Computed values

Task: estimate the transition-state theory on r2SCAN+rVV10 result for the reaction TaCl5 → TaCl4* + Cl* at a full inhibitor layer of aniline (bound by aniline → C6H6N* + ½ H2; 2.0 per nm²), less one molecule per cell, on bare tungsten(110) (1.48 nm² cell, gas at 10 Pa) (remark: not checked against measurements; the inhibitors move aside, over an unknown barrier; the product can fall back, so it assumes a further step that takes 1 s; with estimated vibrations).
Answer: log10 of the net rate per site in s⁻¹ at 250 °C, ignoring competing reactions -0.2, log10 of the net rate per site in s⁻¹ at 400 °C, ignoring competing reactions -0.1 and log10 of the net rate per site in s⁻¹ at 550 °C, ignoring competing reactions -0.1

Task: estimate the PBE0-D3(BJ)//ωB97X-D3(BJ) result for the F-loss channel forming TeH⁻ in DEA to gaseous TeHF (remark: not checked against measurements).
Answer: E$_{th}$ (thermochemical, 0 K) 1.29 eV

Task: estimate the r2SCAN on r2SCAN+rVV10 geometries result for a surface Ta atom (bonded to 10 Ta, and to Cl of the adsorbate; level with the adsorbate-free surface's top heavy atom; one of 6 alike) beside reacted AlCl3 (split into Al (on Ta) and 3 × Cl (on Ta)) on bare Ta(110) (coverage 0.81 per nm²) (remark: other products may be lower).
Answer: initial-state Bader charge of Ta (no core hole) 0.18 e, final-state partial charge on Ta from Bader analysis, including the charge of the core hole -0.53 e and initial-state Ta 4f7/2 CLS range over like atoms (max − min) 0.06 eV

Q: What does r2SCAN meta-GGA give for an As interstitial in GaP (gallium phosphide) (remark: the spin is unsure; a lower state may be missing)?
A: The number of unpaired spins in charge state +3 is 0.0, the number of unpaired spins in charge state 0 is 1, the number of unpaired spins in charge state -1 is 0.0, the number of unpaired spins in charge state -3 is 0.0 and the As site-projected magnetic moment inside the PAW augmentation sphere, defect charge 0 is 0.19 μB.

Task: estimate the HISS result for fluorine incorporated in place of oxygen in an amorphous oxide of In, Ga and Zn in the atomic ratio 2:2:1 (at an O site originally bonded to In at 2.10 Å, In at 2.11 Å, In at 2.16 Å, In at 2.65 Å, Fermi level at the conduction band minimum, against ½F2 and ½O2) (remark: a learned potential made the glass; not checked against measurements; one site in one model; includes a lasting rearrangement of the glass).
Answer: formation energy at charge +1 -0.42 eV and formation energy at charge -1 -0.18 eV

Q: What does r2SCAN ΔSCF on r2SCAN+rVV10 geometries give for a surface Cl atom (bonded to In of the adsorbate; 2.6 Å above the adsorbate-free surface's top heavy atom) beside reacted InMe3 (split into C2H6ClIn (with Cl from the slab, with no bond to the surface) and CH3 (on Si)) on Si(100)-(2×1) with two Cl atoms per dimer, one at each end (coverage 0.85 per nm²) (remark: its lab check passed, but had no case like this; other products may be lower)?
A: The Cl 2p3/2 BE (vs. E$_{vac}$ of the adsorbate-free surface, one-point calibration to experiment) is 203.23 eV.

Q: What does r2SCAN+rVV10 give for a freestanding (001)-oriented film of θ-phase Al$_{2}$O$_{3}$ (C2/m, 6 cation layers thick) (indexed on a 11.8 × 2.9 × 5.6 Å cell, 2×1 cell, with 2 H2O taken up on each face per 34 Å² cell) (remark: not checked against measurements)?
A: The effective coordination number (ECN) in cation layer 1 from the surface, top and bottom averaged is 4.9, the effective coordination number (ECN) in cation layer 2 from the surface, top and bottom averaged is 4.9 and the effective coordination number (ECN) in cation layer 3 from the surface, top and bottom averaged is 4.9.

Q: What does PBE0-D3(BJ)//ωB97X-D3(BJ) give for the gas-phase dissociation SeMe(NHMe) → SeMe + NHMe (remark: not checked against measurements)?
A: The BDE at 0 K is 2.16 eV.